Nb6 Ni1 Ru5 (C2/m) by DFT-r2SCAN => DOS at the Fermi level 0.72 per eV per atom
Ga6 Hf1 Sc2 (P6/mmm) by DFT-r2SCAN => DOS at the Fermi level 0.29 per eV per atom
Al2 Ca1 Pd3 (P6/mmm) by DFT-r2SCAN => DOS at the Fermi level 0.23 per eV per atom
Sc2Au2Al (P4/mbm) by DFT-r2SCAN => DOS at the Fermi level 0.61 per eV per atom
ZnIn3Ga3Ge2 (P-62m) by DFT-r2SCAN => DOS at the Fermi level 0.39 per eV per atom
Ca3AgIn3 (C2/m) by DFT-r2SCAN => DOS at the Fermi level 0.47 per eV per atom
Cu3 Pd1 Rh1 (Cm) by DFT-r2SCAN => DOS at the Fermi level 0.64 per eV per atom
Au6 La1 Sr2 (P6/mmm) by DFT-r2SCAN => DOS at the Fermi level 0.47 per eV per atom